{"formula": "dissociation of adsorbed N2H4 into 2 adsorbed NH2 on Ir(111)", "xc": "harmonic transition-state theory on RPBE//rev-vdW-DF2", "decadic logarithm of the forward rate coefficient in s⁻¹ at 200 °C": 11.4, "decadic logarithm of the forward rate coefficient in s⁻¹ at 300 °C": 11.6, "decadic logarithm of the forward rate coefficient in s⁻¹ at 400 °C": 11.8, "log10 of the backward rate constant in site⁻¹ s⁻¹ at 300 °C and unit coverages": 1.9, "base-10 logarithm of the reactive sticking coefficient at 300 °C": -0.2}
{"formula": "RuSi(110) surface process RuF5* + SiCl3* → RuF4* + SiCl3F* (CsCl-type crystal, terminated by Ru and Si atoms)", "xc": "harmonic transition-state theory on optB88-vdW//rev-vdW-DF2", "remark": "the same calculation in rev-vdW-DF2 missed its lab check on barriers; only an estimate, as no saddle converged; further bonds break past the saddle", "log₁₀(k_1/s⁻¹), forward step, per site with θ = 1 for each adsorbed reactant, T = 200 °C": -4.5, "log₁₀(k_1/s⁻¹), forward step, per site with θ = 1 for each adsorbed reactant, T = 300 °C": -2.0, "log₁₀(k_1/s⁻¹), forward step, per site with θ = 1 for each adsorbed reactant, T = 400 °C": -0.2, "log10 of the backward rate constant in site⁻¹ s⁻¹ at 300 °C and unit coverages": -0.6}